With DFT (LDA), we obtain for MoIr3 [No. 194] a ΔEf of -0.37 eV/atom.

With DFT (PBEsol), we obtain for CaIr2SiGe [No. 107] a frequency of the lowest Γ-point optical mode (negative values denote imaginary frequencies) of 124.2 cm⁻¹, an e-ph resistivity at room temperature (I ∥ ab) of 16.66 uOhm cm, a ρc (phonon-limited, 300 K) of 10.10 uOhm cm, an electron-phonon coupling strength λ of 0.223 and an electron mean free path at room temperature of 13.46 nm.

Calculations on ScGa5N6 [No. 156] with TPSS yield an electron band mass of 0.19 m_0.

With DFT (r2SCAN), we obtain for AlBP2 [No. 156] a ΔEf of -0.31 eV/atom.

With DFT (PBEsol), we obtain for TaPt [No. 63] an average DOS within approximately ±0.2 eV of the Fermi level of 0.913 states/eV per atom, an average Fermi velocity of 3.310 10⁵ m/s, a polycrystalline shear modulus in the Voigt-Reuss-Hill approximation of 61.10 GPa, an aggregate Young's modulus Y (VRH) of 169.9 GPa, a direction-averaged Drude plasma frequency of 4.779 eV and an orientationally averaged ρλ figure of merit of 8.828 10⁻¹⁶ Ω m².

With DFT (PBEsol), we obtain for ZrTiMo2Si2 [No. 99] (remark: doubtful: the cell is unstable against strain in DFT) a second-order elastic constant C11 of 201.9 GPa, a second-order elastic constant C12 of 244.8 GPa, a second-order elastic constant C13 of 96.14 GPa, a second-order elastic constant C33 of 371.8 GPa and a second-order elastic constant C44 of 73.27 GPa.

Calculations on HfCuAg [I4mm] with DFT (PBEsol) yield an incompressibility of 143 GPa.

With LDA (VWN), we obtain for CoAuP [No. 129] an average DOS within approximately ±0.2 eV of the Fermi level of 0.809 states/eV per atom.

Calculations on In2BNAs2 [No. 8] with DFT (LDA) yield a mean atomic volume of 18.2 Å³/atom.

With hybrid DFT (HSE06), we obtain for FrPtF6 [No. 166] (under biaxial strain of +2% in the (0001) plane) (remark: doubtful: the cell isn't fully relaxed) a frequency of the lowest Γ-point optical mode (negative values denote imaginary frequencies) of 34.56 cm⁻¹.

With DFT (r2SCAN), we obtain for MgZn2S2Se [No. 156] a ΔEf of -1.15 eV/atom.

Calculations on Mg3ZnO2S2 [No. 5] with DSH yield a calculated energy gap of 4.42 eV.

Calculations on W2AlSi3 [P4mm] with hybrid DFT (HSE06) yield a calculated energy gap of 0.00 eV.

With DFT (PBEsol), we obtain for Rb2PdF2Cl2 [No. 25] a polycrystalline shear modulus in the Voigt-Reuss-Hill approximation of 9.09 GPa, an aggregate Young's modulus Y (VRH) of 22.96 GPa, a Poisson's ratio from the Hill-averaged bulk and shear moduli of 0.262, a polycrystalline longitudinal sound velocity of 2.790 km/s and a shear sound speed (polycrystalline) of 1.583 km/s.

With MS0, we obtain for Y3GaAlSb5 [No. 160] an electron band mass of 0.05 m_0.

With hybrid DFT (HSE06), we obtain for In2Al2N3P [Cm] a mean atomic volume of 15.0 Å³/atom.